DFT results

L11 PdAg (0001) surface (R3̄m) by r2SCAN+rVV10 => surface energy per unit area 1.59 J m⁻²
CaLaMnFeO₆ (Pc) by r2SCAN+U => mass per unit volume 5.66 g/cm3, decomposition energy (negative if stable) -16 meV atom⁻¹
PtZnGa (P4₂/mmc) by r2SCAN => shear modulus of elasticity 14 GPa, tensile modulus 41 GPa
LiCu₂As₂ (001) surface (C2/m) by r2SCAN => surface energy per unit area 0.60 J m⁻²
Pd₂CdIn₂ (112̄0) surface (P3̄m1) by r2SCAN => r2SCAN E_ads(H₂S, molecular) -0.28 eV
Ba₃(BO₃)As (P6₃/mmc), neutral B vacancy (VB), B-rich by r2SCAN => defect formation energy 8.93 eV
Zn2Sn3O8 (P63mc) by HSE06 => theoretical electronic band gap 3.24 eV
K₂BaMnV₂O₈ (P3̄m1) by r2SCAN+U => bulk modulus B_0 73 GPa